First-principles data

r²SCAN+rVV10 predicts that the band of the C-H stretch of CH bonded to two C and Ru (5 modes per cell) at the reacting site after the step N-H* + RuCp2 → N-Ru(C5H5)* + CpH on β-Si$_3$N$_4$(0001) surface terminated with 6.0 NH$_2$ and 6.0 NH per nm² (1.5 nm² cell) (remark: such values missed their lab check in r2SCAN+rVV10; the product may have lower forms) has a harmonic wavenumber of the band's lowest mode of 3187 cm-1 and a harmonic wavenumber of the band's highest mode of 3215 cm-1. r²SCAN+rVV10 gives the band of the symmetric C-H stretch of CH2 bonded to two C (2 modes per cell) at the reacting site after the step O-H* + SiMe3(NC4H8) → O-SiMe2(NC4H8)* + CH4 on OH-terminated α-cristobalite SiO$_2$(101) with 4.9 single Si-OH groups per nm² (1.6 nm² cell) (remark: such values missed their lab check in r2SCAN+rVV10; the product may have lower forms) a harmonic wavenumber of the band's lowest mode of 3049 cm-1, a harmonic wavenumber of the band's highest mode of 3058 cm-1, a harmonic wavenumber (as seen by a field normal to the surface) of 3049 cm-1 and a harmonic wavenumber (as seen by a field parallel to the surface) of 3056 cm-1. r²SCAN+rVV10 gives the band of the C-C stretch of CH3 bonded to C (mixed with the rock of CH3 bonded to C; skeletal bend at C bonded to three C and N; the highest in wavenumber of 3 such; 2 modes per cell) at the reacting site before the step O-H* + O-SiH2(NHtBu)* → (O)2SiH2* + tBuNH2 (earlier: SiH2(NHtBu)2 binds at O-H and loses NHtBu as tBuNH2) on a-InGaZnO$_4$ with 6.9 surface OH sites per nm² (1.2 nm² cell) (remark: such values missed their lab check in r2SCAN+rVV10; one small patch, and a learned potential made the glass) a harmonic wavenumber of the band's lowest mode of 1237 cm-1 and a harmonic wavenumber of the band's highest mode of 1243 cm-1.